Computed values

According to r²SCAN+rVV10, the reaction Hf-O + H2 → Hf-H + H-O of one molecule with one Hf-O bond in amorphous HfAl2O5 (at one 2.11 Å bond picked as typical, with the attacked Hf bonded to 7 O, and the leaving O to 2 Al and 1 Hf at angles of 100° and 101° to the bond, at the transition state) (remark: a learned potential made the glass; other bonds change too; the attacked bond doesn't fully break) has a Bader charge of the attacked Hf of 2.60 e, a Bader charge of the leaving O of -1.48 e, a Bader charge of the molecule's attacking H of -0.44 e and a Bader charge of the transferred H of 0.34 e.
According to r²SCAN+rVV10, the reaction Hf-O + HCl → Hf-Cl + H-O of one molecule with one Hf-O bond in amorphous-phase Hf$_2$Si$_2$O$_5$N$_2$ (d(Hf–O) = 1.97 Å at a single typical bond before the molecule adsorbs, attacked Hf: 4 O, 2 N, leaving O: 2 Hf, 132° to the bond) (remark: a learned potential made the glass) has a Bader charge of the attacked Hf of 2.56 e and a Bader charge of the leaving O of -1.23 e.
According to r²SCAN+rVV10, the reaction Hf-O + H2S → Hf-SH + H-O of one molecule with one Hf-O bond in amorphous-phase HfSiO$_4$ (at the saddle point for one 2.09 Å bond chosen for a low-lying saddle, Hf under attack bound to 6 O, departing O bound to 3 Hf at 97° and 151° from the bond) (remark: a learned potential made the glass; other bonds change too; the attacked bond doesn't fully break) has a Bader charge of the attacked Hf of 2.56 e, a Bader charge of the leaving O of -1.29 e, a Bader charge of the molecule's S of -0.45 e and a Bader charge of the transferred H of 0.40 e.